First-principles data

[GFN1-xTB (tight binding)] zincblende Si₀.₅Ge₀.₅: shear modulus (Hill average) = 39.08 GPa, Young's modulus (Hill average) = 100.1 GPa, energy relative to the P-6m2 structure = -2.86 meV/atom, Poisson's ratio (Hill average) = 0.281, Vickers hardness (empirical estimate) = 5.900 GPa
[MACE-MPA-0 (machine-learned potential)] InBP2 [P3m1]: shear modulus (Hill average) = 23.45 GPa, Young's modulus (Hill average) = 63.31 GPa, elastic constant C11 = 83.99 GPa, elastic constant C12 = 40.84 GPa, elastic constant C13 = 69.54 GPa, elastic constant C33 = 181.7 GPa
[MACE-MPA-0 (machine-learned potential)] Mn2Rh3Au3 [P-4m2]: shear modulus (Hill average) = 60.67 GPa, Young's modulus (Hill average) = 161.7 GPa, elastic constant C11 = 214.8 GPa, elastic constant C12 = 132.9 GPa, elastic constant C13 = 134.5 GPa, elastic constant C33 = 215.2 GPa
[MACE-MPA-0 (machine-learned potential)] ordered Cd₀.₂₅Zn₀.₇₅Se₀.₅Te₀.₅ [P4̄m2]: shear modulus (Hill average) = 18.52 GPa, Young's modulus (Hill average) = 49.04 GPa, elastic constant C11 = 76.65 GPa, elastic constant C12 = 22.29 GPa, elastic constant C13 = 39.50 GPa, elastic constant C33 = 62.05 GPa